Simulation summary

Q: What does r2SCAN give for YAgSe2 (C2/m) (+1% biaxial strain in the (010) plane)?
A: The wavenumber of the lowest-lying optical phonon at the Brillouin zone centre (negative if imaginary) is 44.91 cm-1, the mean electronic dielectric constant ε_∞ is 6.875 and the isotropically averaged refractive index n(λ → ∞) is 2.622.